Computed values

monoclinic HfO2 (P2_1/c, no. 14), interstitial Cu, net spin 1 μB at charge 0 and 0 μB at charge -1 by HISS (remark: one charge is never the lowest (negative U); the host also self-traps holes; such values missed their lab check) => vertical photoluminescence energy for hole capture at charge -1 4.40 eV, vertical valence-band-to-defect transition energy, initial charge 0 6.49 eV